Computed values

[DFT-r2SCAN] Sn3Mg4S7 (space group Imm2, #44): hole effective mass (harmonic mean over directions) = 0.312 m₀
[DFT-PBEsol] Na3TeF (space group Pm-3m, #221): hole effective mass (harmonic mean over directions) = 0.779 m₀
[DFT-PBEsol] In2Sc3YN6 (space group Amm2, #38), -1.2% biaxial strain in the (001) plane (remark: doubtful: two programs disagree under PBEsol): hole effective mass (harmonic mean over directions) = 0.657 m₀
[DFT-PBEsol] WBa2O5 (space group Pnma, #62): hole effective mass (harmonic mean over directions) = 4.541 m₀